[HSE] HfO2 in Pca21, Ti on Hf's site next to interstitial H, charge +2, spin 1/2, about C1 symmetry, nucleus: O with 1 Ti at 1.89 Å and 2 Hf at 2.23 to 2.55 Å, 2.23 Å from the atom with the most spin (remark: the electron may be partly the host's own): principal ¹⁷O hyperfine value (smallest in size) = 20.5 MHz, principal ¹⁷O hyperfine value (middle in size) = 21.1 MHz, principal ¹⁷O hyperfine value (largest in size) = -197 MHz, core-polarization part of the isotropic ¹⁷O hyperfine coupling = 63.8 MHz